DFT results

| Formula | Symmetry | Theory | Specific surface energy [J m⁻²] |
|---|---|---|---|
| rhombohedral ordered PbSe0.5S0.5(21-34) | R-3m, No. 166 | DFT-r2SCAN | 0.27 |